DFT results

formula	space group	system	lab value	method	calculated smallest direct gap [eV]
C₄H₃N₃	Pc, #7	+4.5% [001] uniaxial strain	-	DD-r2SCANH	7.588
SnSe₂ (tin selenide)	R-3m, #166	-	SnSe2 (CdI2 type (C6), P-3m1): smallest direct gap = 1.62 eV (direct transition, optical absorption)	DFT-HSE06	1.550